DFT results

Within B3LYP-D4/C-PCM, the fourth transition state in the aqueous cleavage of the Si-F bond of SiF3-F by NH3 (3 further explicit waters, etchant at 1 mol/L, associative path; at this point: Si-F breaks and 3 H transfers) is found to have a Si-F bond distance (bond to the leaving group) of 2.388 angstrom and an imag. freq. (abs. value) of 88 cm-1.

the transition state of the gas-phase ligand exchange TiF4 + SiH3N(CH3)2 → Ti(N(CH3)2)F3 + SiH3F (reaction path with 2S+1 = 1) was studied in ωB97X-D3(BJ), where its d(Si–F) of the forming bond equals 1.77 angstrom and its Mayer bond order of the incipient Si···F bond equals 0.65.

gaseous SiF3(NHMe) (name: trifluoro(methylamino)silane) was studied in ωB97X-D3(BJ), where its distance from the silicon centre to a ligand fluorine atom equals 1.583 angstrom, its Si–N interatomic distance equals 1.672 angstrom, its smallest F–Si–F valence angle equals 104 deg, its maximum F–Si–F valence angle equals 110 deg, its smallest F–Si–N bond angle equals 109 deg and its θ<sub>max</sub>(F–Si–N) equals 115 deg.

the transition state of the gas-phase ligand exchange NbF5 + Si2H6 → NbHF4 + SiH3SiH2F (singlet path) was studied in ωB97X-D3(BJ), where its d(Si–F) of the forming bond equals 1.90 angstrom and its Mayer bond order of the incipient Si···F bond equals 0.51.

gaseous SiF3⁻ (singlet, anion of: silicon trifluoride) was studied in ωB97X-D3(BJ), where its distance from the silicon centre to a ligand fluorine atom equals 1.676 angstrom and its θ_F-Si-F equals 97 deg.

the second transition state in the aqueous cleavage of the Si-F bond of SiF3-F by HO2⁻ (keeping its O-O bond) (3 further explicit waters, etchant at 1 mol/L, associative path; at this point: Si-O forms) was studied in B3LYP-D4/C-PCM, where its Si-F bond distance (bond to the leaving group) equals 1.670 angstrom, its imag. freq. (abs. value) equals 78 cm-1, its incipient Si–O bond length equals 2.910 angstrom and its angle between the forming bond and the leaving-group bond equals 83 deg.

the transition structure for formation of SiHF<sub>3</sub> and SiH<sub>3</sub>SiH<sub>2</sub>F via gas-phase ligand exchange of SiF<sub>4</sub> with Si<sub>2</sub>H<sub>6</sub> (reaction path with 2S+1 = 1) was studied in ωB97X-D3(BJ), where its d(Si–F) of the forming bond equals 1.95 angstrom and its Mayer bond order of the incipient Si···F bond equals 0.45.

Within ωB97X-D3(BJ), the post-reactive complex for SiF<sub>4</sub> + Zn(C<sub>2</sub>H<sub>5</sub>)<sub>2</sub> → SiF<sub>3</sub>CH<sub>2</sub>CH<sub>3</sub> + Zn(C<sub>2</sub>H<sub>5</sub>)F (ligand exchange, gas phase) (spin multiplicity 1) is found to have a Si-F bond length (bond that breaks during the reaction) of 3.04 angstrom, a Mayer bond order of the reaction's scissile Si–F bond of 0.04, a Zn-C bond length (bond that breaks during the reaction) of 4.26 angstrom, a Mayer bond order of the reaction's scissile Zn–C bond of 0.00, a r(Si–C) for the bond made in the reaction of 1.83 angstrom and a Mayer bond order (MBO) of the Si–C bond created during the reaction of 1.15.